DFT results

According to RPBE-D3//r²SCAN+rVV10, SiMe3(NHSiMe3) adsorbed on Si(110), with one H on each top Si atom (molecular adsorption, coverage 0.80 nm⁻²) (remark: not checked against measurements) has an energy of adsorption, negative when adsorption is favorable of -0.47 eV.
According to rev-vdW-DF2, AlH3(N(CH3)3)* on O-precovered Mo(110) (10.7 O/nm²) (1.12 nm² of surface per periodic cell) (remark: this method missed its lab check on clean surfaces; the layer rearranges into a higher form than its reference, and a lower one may exist; an adsorbed state may be short-lived; it may split as it lands; the layer has a lower arrangement that the search missed) has an Ead (negative = bound) of -2.65 eV and an E_ads − E_ads(clean surface), positive if weaker of 0.89 eV.
According to r²SCAN+rVV10//rev-vdW-DF2, O2 adsorbed on Ir(111) already carrying 7.8 CO adsorbates per square nanometre (1.03 nm² of surface per periodic cell) (remark: the same calculation in rev-vdW-DF2 missed its lab check on clean surfaces) has an Ead (negative = bound) of -1.30 eV and an E_ads − E_ads(clean surface), positive if weaker of 0.24 eV.